{"compound": "A15 niobium-tin", "system": "+0.5% biaxial strain in the (001) plane", "method": "DFT (PBEsol)", "electronic density of states near the Fermi level (within about 0.2 eV) [states/eV per atom]": 1.354, "E_strain [meV atom⁻¹]": -1.248, "average in-plane stress (tensile positive) [GPa]": 0.406}
{"compound": "Ti2Ag intermetallic", "space_group": "I4/mmm", "system": "on the lattice of Zr2Ag", "method": "DFT (PBEsol)", "remark": "doubtful", "electronic density of states near the Fermi level (within about 0.2 eV) [states/eV per atom]": 0.670}